Simulation summary

Formula, Symmetry, System, Functional, Remark, Result
baddeleyite-type HfO2, -, "point defect C_i, M_tot = 1 μ_B at q = +3, M_tot = 0 μ_B at q = +2, metastable state at q = +3", r²SCAN, "one charge is never the lowest (negative U); the host also self-traps holes; such barriers missed their lab check, and real ones can be far lower", classical hole capture barrier at charge +2 from the configuration coordinate diagram 0.19 eV
InGaZnO4 (indium gallium zinc oxide), "P2/m, No. 10", "point defect Ir_Ga, ordered cations, spin moment of 1 μB in the +3 charge state and 0 μB in the +2 charge state", DD-r2SCAN, "such barriers missed their lab check, and real ones can be far lower", "classical thermal barrier for electron capture from the 1D configuration-coordinate model, starting charge state +3 1.82 eV; electron capture barrier from Marcus theory (initial charge state +3) 2.12 eV; classical hole capture barrier at charge +2 from the configuration coordinate diagram 0.03 eV; hole capture barrier from Marcus theory (initial charge state +2) 0.03 eV"
hexagonal GaN, -, "point defect Os_Ga, spin magnetic moments of 0 and 1 μB in charge states +1 and 0, respectively", HISS, "from an extrapolated curve; such barriers missed their lab check, and real ones can be far lower", "classical thermal barrier for electron capture from the 1D configuration-coordinate model, starting charge state +1 0.02 eV"
diamond cubic Si, "Fd-3m, No. 227", "point defect Re_Si, spin magnetic moments of 1 and 0 μB in charge states 0 and -1, respectively", DD-r2SCAN, "from an extrapolated curve; such barriers missed their lab check, and real ones can be far lower", classical hole capture barrier at charge -1 from the configuration coordinate diagram 0.81 eV